Computed values

According to r2SCAN+rVV10, the reaction Al* + 3 F* + H2(g) → AlHF2(g) + HF(g) at the added Al atom (originally bonded to 5 F) on α-AlF3(01-12) with a single AlF3 ad-unit (cell area 1.92 nm²) (remark: this method missed its lab check on which materials etch) has a total reaction energy per atom removed of 5.14 eV.
At the r2SCAN+rVV10 level, the reaction Al* + 3 HCl(g) + pyridine(g) → Al vacancy holding 3 H + AlCl3(py)(g) (py = pyridine) at a top Al atom (originally bonded to 3 O) on unmodified α-Al2O3(0001) surface (cell area 1.37 nm²) (remark: not checked against measurements) shows a total reaction energy per atom removed of -3.23 eV.
According to r2SCAN+rVV10, the reaction Zr* + 4 F* + 2 C2H6(g) → Zr vacancy + ZrF2(C2H5)2(g) + 2 HF(g) at a top Zr atom (originally bonded to 6 F) on β-ZrF4(-111) (1.80 nm² cell) (remark: this method missed its lab check on which materials etch) has a total reaction energy per atom removed of 7.72 eV.
According to HSE06-D3(BJ)//r2SCAN+rVV10, the reaction Zr* + 4 F* + 3 SiBr4(g) → Zr vacancy + ZrFBr3(g) + 3 SiFBr3(g) at a top Zr atom (originally bonded to 6 F) on ZrF4(100) in the β phase (cell area 1.54 nm²) (remark: r2SCAN+rVV10 missed its lab check on which materials etch) has a total reaction energy per atom removed of 2.22 eV.
At the r2SCAN+rVV10 level, the etch reaction 1/2 Ga2O3(s) + 3 HCl(g) + NH3(g) → GaCl3(NH3)(g) + 1.5 H2O(g) of bulk Ga2O3 (space group C2/m) shows a total reaction energy per atom removed of -1.40 eV.
According to rev-vdW-DF2//r2SCAN+rVV10, the reaction In* + 3 HCl(g) + 2 NMe3(g) → In vacancy holding 3 H + InCl3(NMe3)2(g) at a top In atom (originally bonded to 5 O) on bare (111) facet of bixbyite-structured In2O3 (cell area 1.78 nm²) (remark: not checked against measurements) has a total reaction energy per atom removed of -3.68 eV.
At the ωB97M-V//r2SCAN+rVV10 level, the reaction Ga* + 3 F* + 2 HCl(g) → Ga vacancy + GaFCl2(g) + 2 HF(g) at a top Ga atom (originally bonded to 6 F) on GaF3(01-12) (6-fold coordinated site) (cell area 2.01 nm²) (remark: r2SCAN+rVV10 missed its lab check on which materials etch) shows a total reaction energy per atom removed of 3.57 eV.
At the rev-vdW-DF2//r2SCAN+rVV10 level, the reaction Sc* + 3 F* + CH4(g) → Sc vacancy + ScF2(CH3)(g) + HF(g) at a top Sc atom (originally bonded to 6 F) on ScF3(100) (6-fold coordinated site) (cell area 1.62 nm²) (remark: r2SCAN+rVV10 missed its lab check on which materials etch; includes a rearrangement of the surface; the vacancy's form may be peculiar to r2SCAN+rVV10) shows a total reaction energy per atom removed of 6.96 eV.
At the r2SCAN+rVV10 level, the reaction Zr* + 4 F* + 2 Si(CH3)3(OCH3)(g) → Zr vacancy + ZrF2(OCH3)2(g) + 2 SiF(CH3)3(g) at a top Zr atom (originally bonded to already come out onto the surface, 6.4 Å from its site, and has 6 F) on fluorinated m-ZrO2(-111), F areal density 18.0 × 10¹⁴ cm⁻² (restructured surface, 1.33 nm² supercell) (remark: this method missed its lab check on which materials etch; the surface has many rebuilt forms, and lower ones may exist; the surface is metastable, as it has a lower form) shows a total reaction energy per atom removed of 2.27 eV.
According to HSE06-D3(BJ)//r2SCAN+rVV10, the reaction Hf* + 4 F* + 4 HI(g) → Hf vacancy + HfI4(g) + 4 HF(g) at a top Hf atom (originally bonded to 6 F) on HfF4 (amorphous) (cell area 1.39 nm²) (remark: r2SCAN+rVV10 missed its lab check on which materials etch; one site of one small amorphous model) has a total reaction energy per atom removed of 3.55 eV.
At the ωB97M-V//r2SCAN+rVV10 level, the reaction Zn* + 2 F* + 2 Ga(NMe2)3(g) → Zn vacancy + Zn(NMe2)2(g) + 2 GaF(NMe2)2(g) at a top Zn atom (originally bonded to 5 F) on ZnF2(110) (1.65 nm² cell) (remark: r2SCAN+rVV10 missed its lab check on which materials etch) shows a total reaction energy per atom removed of 3.72 eV.
According to r2SCAN+rVV10, the reaction La* + 3 F* + Al(CH3)3(g) → La vacancy + LaF2(CH3)(g) + AlF(CH3)2(g) at a top La atom (originally bonded to 9 F) on LaF3(0001) (1.33 nm² cell) (remark: this method missed its lab check on which materials etch) has a total reaction energy per atom removed of 7.00 eV.
At the ωB97M-V//r2SCAN+rVV10 level, the reaction Hf* + 4 F* + 2 SiH4(g) → Hf vacancy + HfH2F2(g) + 2 SiH3F(g) at a top Hf atom (originally bonded to 5 F and 1 O) on a-HfO2 surface, F surface density 6.7 nm⁻² (cell area 1.19 nm²) (remark: r2SCAN+rVV10 missed its lab check on which materials etch; one patch of a glass that a learned potential made; the surface is metastable, as it has a lower form) shows a total reaction energy per atom removed of 6.48 eV.
At the ωB97M-V//r2SCAN+rVV10 level, the reaction Ni* + 2 Cl* + NH3(g) → NiCl2(NH3)(g) at the added Ni atom (originally bonded to 4 Cl) on NiCl2(10-14) with one added NiCl2 unit (cell area 1.44 nm²) (remark: not checked against measurements) shows a total reaction energy per atom removed of 0.19 eV.
At the rev-vdW-DF2//r2SCAN+rVV10 level, the reaction Co* + 2 Cl* + 2 H2(g) → Co vacancy + CoH2(g) + 2 HCl(g) at a top Co atom (originally bonded to 5 Cl) on CoCl2 surface with (10-14) orientation (cell area 1.49 nm²) (remark: r2SCAN+rVV10 missed its lab check on which materials etch; its electronic state is in doubt) shows a total reaction energy per atom removed of 5.38 eV.
According to r2SCAN+rVV10, the reaction Zn* + 2 F* + Htfac(g) → Zn vacancy + ZnF(tfac)(g) + HF(g) (tfac = trifluoroacetylacetonate) at a top Zn atom (originally bonded to 4 F and 1 O) on fluorinated wurtzite ZnO(10-10) with 11.9 F/nm² (cell area 1.34 nm²) (remark: this method missed its lab check on which materials etch; the surface is metastable, as it has a lower form) has a total reaction energy per atom removed of 2.27 eV.
According to RPBE//r2SCAN+rVV10, the reaction Ni* + 2 F* + SiCl4(g) → Ni vacancy + NiFCl(g) + SiFCl3(g) at a top Ni atom (originally bonded to 5 F) on NiF2(110) (1.20 nm² cell) (remark: r2SCAN+rVV10 missed its lab check on which materials etch) has a total reaction energy per atom removed of 1.69 eV.
At the HSE06-D3(BJ)//r2SCAN+rVV10 level, the reaction Zn* + 2 Cl* + 2 HCOOH(g) → Zn vacancy + Zn(HCOO)2(g) + 2 HCl(g) at a top Zn atom (originally bonded to 4 Cl) on δ-ZnCl2(100) surface (cell area 1.82 nm²) (remark: r2SCAN+rVV10 missed its lab check on which materials etch) shows a total reaction energy per atom removed of 3.56 eV.